Calculated properties

## AlN (#216), tensile loading in the [111] direction, uniaxial stress state
PBEsol results
remark: the same calculation in r2SCAN missed its lab check
theoretical tensile strength, taken at the first true-stress peak: 41.6 GPa

## Al3Zr (#139), unsupported nanowire of diameter 0.81 nm with its axis along [100], made, D0₂₃ structure, repeat unit Al9Zr3 (12 atoms), 300 K, transport along the nanowire axis
r2SCAN results
remark: not checked against measurements; magnetic here, unlike the bulk, perhaps spuriously; functionals differ widely on its moments; its moments gain little, and may vanish with more k-points
ballistic conductance: 3.55 G₀
Sharvin conductance per unit area: 0.533 ×10¹⁵ S/m²
ratio of ballistic conductance per cross-sectional area to that of the bulk: 1.22
conductivity relative to bulk at the same constant relaxation time: 0.468
ratio of majority-spin to total ballistic conductance: 31 %

## α-cristobalite SiO2(101) with 4.9 single silanols per nm², C atom (in CHO2Ru; bonded to H and 2 O) of the adsorbed product of the step O-Ru(C5H5)* + HCOOH → O-Ru(O2CH)* + CpH (earlier: RuCp2 binds at O-H and loses Cp as CpH), coverage 0.61 per nm²
r2SCAN ΔSCF on r2SCAN+rVV10 geometries results
remark: its lab check passed, but had no case like this; the product may have lower forms; less sure, as electrons probably drifted into a level that the hole pulls down
C 1s binding energy (referenced to the vacuum level of the adsorbate-free surface, calibrated to one measured line): 293.89 eV

## Sn/Mo(110), single adatom at a close-packed step
transition-state theory on RPBE with r2SCAN+rVV10's prefactor results
remark: the same calculation in r2SCAN+rVV10 missed its lab check on barriers; the prefactor is assumed, and may be tenfold off
step-down rate per path via exchange with a step-edge atom at 25 °C: 5.8e-05 s⁻¹
step-down rate per path via exchange with a step-edge atom at 100 °C: 0.12 s⁻¹
step-down rate per path via exchange with a step-edge atom at 250 °C: 750 s⁻¹
step-down rate per path via exchange with a step-edge atom at 400 °C: 94000 s⁻¹

## O monovacancy close to the am-SiO2/beta-Ga2O3(-201) heterointerface, 3.0 Å into the β-Ga2O3 from interface 2, at a site bonded to 4 Ga, Fermi level at the VBM of β-Ga2O3, against O2 molecules
r2SCAN results
remark: one site in one model; not checked against measurements
formation energy of the defect with charge q = +1: 3.30 eV
formation energy of the defect with charge q = 0: 5.14 eV
formation energy of the defect with charge q = -1: 8.53 eV

## InGaZnO4 with an amorphous structure, O atom (neighbours Ga at 1.83 Å (which has 3 O), Ga at 1.87 Å (4 O), Zn at 2.12 Å (4 O); 2.51 Å from the defect) at an O vacancy holding one H (charge 0; as H on metal; the missing O was bonded to 1 In, 1 Ga and 2 Zn; nearest metals Zn at 2.0 Å, Zn at 2.0 Å, Ga at 2.5 Å, In at 2.6 Å and Ga at 3.3 Å)
HSE06 on r2SCAN geometries results
remark: not checked against measurements; a learned potential made the glass; this form is never the stable one in HSE06
¹⁷O Fermi contact term: -60.3 MHz
smallest-magnitude ¹⁷O A-tensor principal component: -43.6 MHz
¹⁷O hyperfine coupling A_yy (intermediate-magnitude principal value): -44.3 MHz
largest-magnitude principal component of the oxygen-17 hyperfine interaction: -93.1 MHz

## amorphous In-Ga mixed oxide with a molar In-to-Ga ratio of 1:5, O atom (bonded to 3 Ga; 3.73 Å from the defect) at an O vacancy (charge +2; the missing O was bonded to 3 Ga; nearest metals Ga at 2.1 Å, Ga at 2.4 Å, Ga at 3.0 Å, Ga at 3.1 Å and Ga at 3.6 Å)
r2SCAN results
remark: not checked against measurements; a learned potential made the glass; includes a lasting rearrangement of the glass; without the cell's charged background, about 0.2 eV higher per unit of positive charge; with the core hole its sign may differ
initial-state O 1s core-level shift (CLS) from the mean O binding energy in the defect-free film: 0.30 eV
initial-state O 1s core-level shift (CLS) from the same atom's binding energy in the pristine structure: 0.20 eV

## α-Al2O3, Al-site Mn, charge -1, spin 5/2, about C3 symmetry, nucleus: Mn with 6 O at 1.99 to 2.21 Å, part of the defect and with the most spin
r2SCAN on HSE06 geometries results
atomic spin population (Voronoi partitioning): 4.527 electrons

## Mo2C (Pbcn), Mn migration by the vacancy mechanism, on Mo's site, paired with a vacancy of Mo, axes a < c < b
RPBE on r2SCAN geometries results
remark: not checked against measurements; a lower path may be missing; activation energies built on it missed their lab check
E_m along [100]: 2.58 eV
upper-bound migration barrier for diffusion in the (010) plane: 2.72 eV
upper-bound activation energy for migration in three dimensions: 2.72 eV
peak energy of the highest impurity–vacancy exchange step, measured from the most strongly bound impurity–vacancy pair: 1.82 eV

## NiAl (#221), vacancy-assisted Si migration, starting from an Si_Ni–V_Ni pair, whose minimum-energy arrangement puts Si on the Al sublattice
RPBE on r2SCAN geometries results
remark: the same calculation in r2SCAN missed its lab check; an upper bound
activation energy of diffusion at a fixed vacancy concentration: 1.70 eV

## amorphous In-Zn mixed oxide with a molar In-to-Zn ratio of 2:1, O atom (bonded to 2 In and 2 Zn; 3.55 Å from the defect) at an O vacancy (charge 0; the missing O was bonded to 3 In; nearest metals In at 1.7 Å, In at 2.1 Å, In at 3.4 Å, In at 3.6 Å and In at 3.8 Å)
r2SCAN results
remark: such values missed their lab check; a learned potential made the glass; it may ionize in a larger cell; the sign means little, as η is near 1
nuclear quadrupole coupling constant C_Q of ¹⁷O: 3.40 MHz
electric field gradient asymmetry parameter: 0.98

## a-InGaZnO (In:Ga:Zn = 2:1:2), O atom (bonded to 1 In and 3 Zn; 2.84 Å from the defect) at an O vacancy (charge 0; the missing O was bonded to 1 In and 3 Zn; nearest metals Zn at 1.5 Å, In at 1.9 Å, Zn at 2.3 Å, Zn at 2.5 Å and Zn at 3.7 Å)
LAK on r2SCAN geometries results
remark: such values missed their lab check; a learned potential made the glass
nuclear quadrupole coupling constant C_Q of ¹⁷O: 4.46 MHz

## O_i in a-Ga2O3
DD-PBE0 results
remark: a learned potential made the glass; not checked against measurements; a lower hop is often missed
standard deviation over sites of the lowest single-hop barrier (charge -2, the spare oxide ion moves on): 0.43 eV

## zincblende GaAs, Ga-site Ta, charge +1, spin 1/2, about D2d symmetry, nucleus: Ga with 4 As at 2.44 to 2.48 Å, 4.05 Å from the atom with the most spin, mean of 8 alike
HSE06 results
remark: the isotropic part lacks core polarization
⁶⁹Ga A-tensor eigenvalue of least magnitude: 96.2 MHz
intermediate-magnitude principal value of the ⁶⁹Ga hyperfine tensor: 96.2 MHz
largest-magnitude principal value of the ⁶⁹Ga hyperfine tensor: 108 MHz

## the reactant complex of the gas-phase addition WOF4 + SiH3N(CH3)2 → W(N(CH3)2)(SiH3O)F4, singlet
PW6B95-D3(BJ)//ωB97X-D3(BJ) results
remark: not checked against measurements
relative enthalpy at 298 K (vs. separated reactants): -59.3 kJ mol⁻¹

## SiO2 layer on Si(001) (model no. 3), Si dangling bond (backed by three Si, a centre of the Pb family) with added O near the interface, d_int = 0.9 Å (in Si, from interface #1)
HISS results
remark: one site in one model; the site was built around H, so may be tight; a lower structure may be missing; the passivant also bonds to other atoms; includes a wider rearrangement of the stack; its rebonding leaves an atom further out short of a bond; not checked against measurements
energy gain on capture of a free O atom (positive if bound) without change of the charge state 0: 7.51 eV
energy gain on capture of a free O atom (positive if bound) without change of the charge state -1: 7.20 eV
E_b vs. free O atom (E_F at Si midgap, positive if bound): 7.51 eV
E_bind (isolated O atom reference, E_F = E_CBM(Si), > 0 if bound): 7.30 eV

## bare (0001) surface of θ-TaN ending in an Ta layer, ordered monolayer of the phosphonic acid C12H27O3P (R-PO(OH)2 → RPO3H* + ½ H2, R = dodecyl)
BEEF-vdW on rev-vdW-DF2 geometries results
remark: not checked against measurements; the uncoated surface has a lower, rebuilt form; a small difference, which magnifies errors; at one density or more, a head's P has sunk onto the metal, so it's no plain phosphonate; at one density or more, a packing with broken molecules is lower, so the layer may not last; at one density or more, a proton has passed between the heads, so the equation gives their average form; at one density or more, a packing that reacted further is lower, so the layer may not last
ΔE per added molecule (3.36 → 3.84 molecules/nm², ΔE < 0 favorable): -5.0 eV

## the aqueous conversion of [WF3(OH)2(H2O)]⁻ (octahedral, triplet) to [WOF3(H2O)2]⁻ (octahedral, singlet), balanced by liquid water
PBE0-D3(BJ)/SMD//B3LYP-D4 with no outer waters results
remark: not checked against measurements; a species may have a lower form
standard free energy change ΔG° at 25 °C: 63.8 kJ mol⁻¹

## amorphous In-Ga mixed oxide with a molar In-to-Ga ratio of 3:1, O atom (bonded to 4 In; 3.07 Å from the defect) at an O vacancy (charge 0; the missing O was bonded to 3 In and 1 Ga; nearest metals In at 1.5 Å, In at 2.4 Å, Ga at 2.5 Å, In at 2.6 Å and In at 2.8 Å)
LAK on r2SCAN geometries results
remark: such values missed their lab check; a learned potential made the glass; it may ionize in a larger cell; includes a lasting rearrangement of the glass
nuclear quadrupole coupling constant C_Q of ¹⁷O: 2.56 MHz

## W(CH3)6* dissociation to W(CH2)(CH3)5* + H* over Si-precovered, Si-terminated tetragonal WSi2(112) (14.5 adatoms/nm²), 1.24 nm² surface supercell
harmonic transition-state theory on optB88-vdW//rev-vdW-DF2 results
remark: the same calculation in rev-vdW-DF2 missed its lab check on clean surfaces' barriers; an adsorbed state may be short-lived; the search may have missed a lower arrangement of the layer; a lower path, on which other bonds change too, may exist; the barrier may be too low, as DFT didn't follow the whole path; may be too fast, as any rise to the separated fragments isn't counted
log10 k_f(200 °C) in s⁻¹: -5.5
log10 k_f(300 °C) in s⁻¹: -2.0
log10 k_f(400 °C) in s⁻¹: 0.4

## TiCp2 adsorbed on Si-terminated C49-TiSi2(021) (axes a < c < b)
rev-vdW-DF2 results
remark: the surface itself rearranges
d(Ti_ads–Si_surf), shortest: 2.56 Å
d(C_ads–Ti_surf), shortest: 2.66 Å
d(H_ads–Ti_surf), shortest: 2.08 Å
longest Ti-C bond length in the adsorbate: 2.40 Å
length of the longest C-C bond within the adsorbed species: 1.43 Å

## extra Y atom in amorphous SiOₓ with x = 1.5, charge 0 e, most stable site in each amorphous cell, cell-averaged
r2SCAN results
remark: the glass is a bond-switching model
total magnetic moment: 1 μ_B

## InP (F-43m), C on P's site at the P core of the 30° Shockley partial, Burgers vector 1/6⟨112⟩, line along ⟨110⟩, glide plane (111), core structure: glide set, with its core atoms paired along the line, one defect per 16.7 Å of line
r2SCAN results
d_NN(C) at the dislocation core, q = -1: 2.18 Å
Löwdin charge on C at the dislocation core in charge state -1: -0.85 e
separation between the most favourable binding site and the centre of the dislocation core in charge state -1: 4.0 Å
Voronoi excess volume, before segregation, of its most favourable core site at charge -1: -5.0 %

## originally bare wurtzite ZnO(10-10) on which O has been replaced by 2 Cl at 0.7 per nm², recoil ejection of ZnCl from the surface, kick away from the surface along its normal, on ZnCl as a whole incl. bridging ligands, 2 Zn-O, 1 Zn-Cl and 1 Cl-Zn anchoring bonds, Zn 1.71 Å below the topmost atom, 1.34 nm² cell, 0 K
r2SCAN results
remark: not checked against measurements
single-point removal energy of neutral ZnCl with no geometry optimization: 5.95 eV